Calculations on intact adsorbed SiMe(OMe)3 on OH-terminated α-cristobalite SiO2(101) bearing 4.9 single Si–OH groups per square nanometer (coverage 0.61 per nm²) with r²SCAN on r²SCAN+rVV10 geometries yield a shift of the vacuum level by the adsorbate (relative to the adsorbate-free surface) of -0.89 eV.
With r²SCAN on r²SCAN+rVV10 geometries, we obtain for intact adsorbed SiMe3(NMe2) on fluorinated monoclinic HfO2(001) surface with 7.6 bridging F atoms per nm² (coverage 0.95 per nm²) (remark: one of several forms of this termination; the surface is metastable, as it has a lower form) a shift of the vacuum level by the adsorbate (relative to the adsorbate-free surface) of -0.97 eV.